Calculated properties

formula & symmetry & case & functional & result \\
\hline
eulytine (bismuth orthosilicate) & - & Sc atom occupying a Bi lattice site, 1 in 8 & SevenNet-0 (machine-learned potential) & energy of substitution -5.03 eV \\
wolframite-type scandium orthotantalate(110) slab & - & 11.0 Å film & HSE & electron affinity χ 2.55 eV \\
K$_2$CaBr$_4$(100) slab & C2/m & 12.2 Å film & HSE & surface energy σ 0.13 J/m^2 \\
Cs$_2$Al$_2$P$_2$S & C2/m & - & HISS+SOC & electron band mass 0.40 m₀ \\